Simulation summary

compound & case & method & remark & number of contacts from film N to electrode Rh, normalized by interface area [per nm²] & closest N(film)···Rh(electrode) contact [Å] & average N(film)–Rh(electrode) contact distance [Å] & number of contacts from film Al to electrode Rh, normalized by interface area [per nm²] & closest Al(film)···Rh(electrode) contact [Å] & average Al(film)–Rh(electrode) contact distance [Å] \\
\hline
wurtzite AlN(0001) capacitor with short-circuited Rh(110) electrodes & 8 cation planes thick, fcc Rh strained to fit the film, abrupt single-domain model, at the interface that the polarization points toward & r2SCAN+rVV10 & not checked against measurements & 4.8 & 2.39 & 2.47 & 33.6 & 2.43 & 2.71 \\